According to evGW0@r2SCAN, ScIn3C3 in P63/mmc (in the unit cell of ScGa3C3) has a theoretical E_gap of 1.33 eV.
At the rVV10 level, Nb2PtNiCu2Al2 in P-4m2 shows a density of states within about 0.2 eV of the Fermi energy of 0.584 states/eV per atom.